Calculated properties

Formula, Case, Method, Remark, Result
low-density a-InGaZnO4 (ρ = 4.75 g/cm³), "Zn atom (bonded to 4 O at 1.97 to 2.02 Å), defect-free, melt-quenched sample 3", LAK on r2SCAN geometries, such values missed their lab check; a learned potential made the glass, C_Q (e²qQ/h) of ⁶⁷Zn 11.1 MHz
amorphous indium gallium zinc oxide with an atomic ratio of In:Ga:Zn = 1:3:2, "Zn atom (bonded to 4 O at 1.92 to 2.03 Å), defect-free, melt-quenched sample 5", r2SCAN with semicore states, such values missed their lab check; a learned potential made the glass, C_Q (e²qQ/h) of ⁶⁷Zn -15.8 MHz
amorphous indium gallium zinc oxide with an atomic ratio of In:Ga:Zn = 1:3:6, "Zn atom (bonded to 4 O at 1.93 to 2.24 Å), defect-free, melt-quenched sample 1", LAK on r2SCAN geometries, such values missed their lab check; a learned potential made the glass, C_Q (e²qQ/h) of ⁶⁷Zn 36.9 MHz
amorphous Ga-Zn-O with Ga:Zn = 1:1, "Zn atom (bonded to 3 O and 1 H; to 4 O without the defect; 1.83 Å from the defect) at an O vacancy holding two H (charge 0; as two H on metals; the missing O was bonded to 2 Ga and 2 Zn; nearest metals Ga at 1.9 Å, Zn at 2.3 Å, Zn at 2.7 Å, Zn at 3.0 Å and Ga at 3.0 Å)", r2SCAN, such values missed their lab check; a learned potential made the glass, C_Q (e²qQ/h) of ⁶⁷Zn 24.8 MHz; η (EFG) 0.28
amorphous In-Ga-Zn oxide (In:Ga:Zn = 1:1:4), "Zn atom (bonded to 4 O; 3.39 Å from the defect) at interstitial H (charge +1; as a hydroxyl; nearest metals Zn at 2.3 Å, Zn at 2.4 Å, Zn at 2.5 Å, Zn at 2.6 Å and In at 2.7 Å)", LAK on r2SCAN geometries, such values missed their lab check; a learned potential made the glass, C_Q (e²qQ/h) of ⁶⁷Zn 19.8 MHz
amorphous indium gallium zinc oxide with an atomic ratio of In:Ga:Zn = 1:1:2, "Zn atom (bonded to 4 O at 1.92 to 2.05 Å), defect-free, melt-quenched sample 1", HSE06 on r2SCAN geometries, such values missed their lab check; a learned potential made the glass, C_Q (e²qQ/h) of ⁶⁷Zn 31.7 MHz
amorphous In-Ga-Zn oxide (In:Ga:Zn = 4:2:3), "Zn atom (bonded to 4 O at 1.86 to 2.13 Å), defect-free, quenched sample 3", HSE06 on r2SCAN geometries, such values missed their lab check; a learned potential made the glass, C_Q (e²qQ/h) of ⁶⁷Zn 26.9 MHz
amorphous Ga-Zn-O with Ga:Zn = 1:2, "Zn atom (bonded to 4 O; to 5 O without the defect; 2.04 Å from the defect) at an O vacancy holding one H (charge -1; as H on metal; the missing O was bonded to 1 Ga and 3 Zn; nearest metals Zn at 1.5 Å, Zn at 1.6 Å, Zn at 1.8 Å, Zn at 2.0 Å and Zn at 3.3 Å)", HSE06 on r2SCAN geometries, "such values missed their lab check; a learned potential made the glass; metals trap two of the electrons, and in HSE06 such forms are almost never as stable as charge +1", C_Q (e²qQ/h) of ⁶⁷Zn 16.5 MHz
amorphous indium gallium zinc oxide with an atomic ratio of In:Ga:Zn = 3:1:2, "Zn atom (bonded to 4 O at 1.94 to 2.06 Å), defect-free, melt-quenched sample 6", r2SCAN, such values missed their lab check; a learned potential made the glass, C_Q (e²qQ/h) of ⁶⁷Zn 13.4 MHz; η (EFG) 0.29
amorphous indium gallium zinc oxide with an atomic ratio of In:Ga:Zn = 1:2:1, "Zn atom (bonded to 4 O; to 5 O without the defect; 2.62 Å from the defect) at an O vacancy (charge +2; the missing O was bonded to 1 In and 2 Ga; nearest metals Ga at 2.0 Å, In at 2.4 Å, Ga at 2.6 Å, Zn at 2.6 Å and In at 3.2 Å)", r2SCAN, such values missed their lab check; a learned potential made the glass; includes a lasting rearrangement of the glass, C_Q (e²qQ/h) of ⁶⁷Zn -16.6 MHz; η (EFG) 0.14
amorphous indium gallium zinc oxide with an atomic ratio of In:Ga:Zn = 3:1:1, "Zn atom (bonded to 4 O; 3.74 Å from the defect) at an O vacancy (charge 0; the missing O was bonded to 2 In and 1 Zn; nearest metals In at 1.3 Å, In at 2.2 Å, Zn at 2.8 Å, Ga at 3.2 Å and In at 3.5 Å)", HSE06 on r2SCAN geometries, such values missed their lab check; a learned potential made the glass; includes a lasting rearrangement of the glass, C_Q (e²qQ/h) of ⁶⁷Zn 27.4 MHz
amorphous Ga-Zn-O with Ga:Zn = 1:5, "Zn atom (bonded to 4 O at 1.95 to 2.01 Å), defect-free, melt-quenched sample 2", LAK on r2SCAN geometries, such values missed their lab check; a learned potential made the glass, C_Q (e²qQ/h) of ⁶⁷Zn 22.3 MHz
amorphous In-Zn oxide (In:Zn = 1:2), "Zn atom (bonded to 4 O; 3.16 Å from the defect) at interstitial H (charge +1; as a hydroxyl; nearest metals Zn at 2.3 Å, In at 2.6 Å, In at 2.8 Å, In at 2.9 Å and Zn at 3.2 Å)", r2SCAN, such values missed their lab check; a learned potential made the glass, C_Q (e²qQ/h) of ⁶⁷Zn 20.7 MHz; η (EFG) 0.82
amorphous indium gallium zinc oxide with an atomic ratio of In:Ga:Zn = 2:1:1, "Zn atom (bonded to 4 O; 3.26 Å from the defect) at interstitial H (charge -1; as H on metal; nearest metals Ga at 1.7 Å, Ga at 1.7 Å, Ga at 2.8 Å, Ga at 3.1 Å and Zn at 3.3 Å)", r2SCAN, such values missed their lab check; a learned potential made the glass; usually not the lowest form at this charge, C_Q (e²qQ/h) of ⁶⁷Zn -28.0 MHz; η (EFG) 0.88